Simulation summary

Task: estimate the rev-vdW-DF2 result for one P atom filling a single Si vacancy 2.5 Å beneath the Ni/Si-terminated (111) facet of NiSi (axes b < a < c) (remark: this method missed its lab check on pure metals).
Answer: E_form(P_Si) with respect to PH3(g) − 3/2 H2(g) and solid Si -0.21 eV and segregation energy relative to the equivalent site 4.9 Å below the surface (negative if this site is favored) -0.05 eV